DFT results

| Crystal | Case | Method | Remark | Result |
|---|---|---|---|---|
| bare RuAl(110) | ordered monolayer of the carboxylic acid C7H6O2 (R-COOH → RCOO* + ½ H2, R = phenyl) | r²SCAN+rVV10 on rev-vdW-DF2 geometries | not checked against measurements; r2SCAN+rVV10's magnetism here may be an artefact; a small difference, which magnifies errors; at one density or more, a carboxylate has bent over, and binds through its carbon too; at one density or more, a ring has leant over, and binds through its carbons | incremental reaction energy per added molecule (3.19 → 3.99 nm⁻², negative if exothermic) -1.0 eV |
| bare ZrN(100) | ordered monolayer of the thiol C18H38S (R-SH → RS* + ½ H2, R = octadecyl) | optB88-vdW on rev-vdW-DF2 geometries | not checked against measurements; a small difference, which magnifies errors | incremental reaction energy per added molecule (3.18 → 3.82 nm⁻², negative if exothermic) -4.6 eV; incremental reaction energy per added molecule (3.82 → 4.77 nm⁻², negative if exothermic) -3.3 eV |
| bare AlN(10-10) | ordered monolayer of the thiol C12H23F3S (R-SH → RS* + H*, R = 12,12,12-trifluorododecyl, H* on a surface anion) | optB88-vdW on rev-vdW-DF2 geometries | not checked against measurements; a small difference, which magnifies errors | incremental reaction energy per added molecule (2.59 → 3.24 nm⁻², negative if exothermic) -4.6 eV; incremental reaction energy per added molecule (3.24 → 4.32 nm⁻², negative if exothermic) -4.3 eV |
| pristine (100) face of MgO | ordered monolayer of the amine C12H27N (R-NH2 → RNH2*, R = dodecyl) | rev-vdW-DF2 | not checked against measurements; a small difference, which magnifies errors | incremental reaction energy per added molecule (3.25 → 3.79 nm⁻², negative if exothermic) -1.7 eV; incremental reaction energy per added molecule (3.79 → 4.55 nm⁻², negative if exothermic) -1.6 eV |
| bare Cu(100) substrate | ordered monolayer of the thiol C6H5F9S (R-SH → RS* + ½ H2, R = 1H,1H,2H,2H-perfluorohexyl) | optB88-vdW on rev-vdW-DF2 geometries | not checked against measurements; without the metal adatoms that real thiolates bind; a small difference, which magnifies errors | incremental reaction energy per added molecule (2.25 → 2.63 nm⁻², negative if exothermic) -1.8 eV; incremental reaction energy per added molecule (2.63 → 3.16 nm⁻², negative if exothermic) -2.0 eV |
| bare Ag(111) substrate | ordered monolayer of the carboxylic acid C7H5F9O2 (R-COOH → RCOO* + ½ H2, R = 1H,1H,2H,2H-perfluorohexyl) | optB88-vdW on rev-vdW-DF2 geometries | not checked against measurements; a small difference, which magnifies errors | incremental reaction energy per added molecule (2.32 → 2.78 nm⁻², negative if exothermic) -0.7 eV; incremental reaction energy per added molecule (2.78 → 3.47 nm⁻², negative if exothermic) -1.4 eV |
| bare Ta(110) substrate | ordered monolayer of the phosphonic acid C10H6F17O3P (R-PO(OH)2 → RPO3* + H2, R = 1H,1H,2H,2H-perfluorodecyl) | BEEF-vdW on rev-vdW-DF2 geometries | not checked against measurements; a small difference, which magnifies errors | incremental reaction energy per added molecule (2.61 → 3.26 nm⁻², negative if exothermic) -5.9 eV; incremental reaction energy per added molecule (3.26 → 3.72 nm⁻², negative if exothermic) -3.1 eV |
| bare W(110) substrate | ordered monolayer of the thiol C8H18S (R-SH → RS* + ½ H2, R = octyl) | r²SCAN+rVV10 on rev-vdW-DF2 geometries | not checked against measurements; a small difference, which magnifies errors | incremental reaction energy per added molecule (3.54 → 4.04 nm⁻², negative if exothermic) -2.6 eV |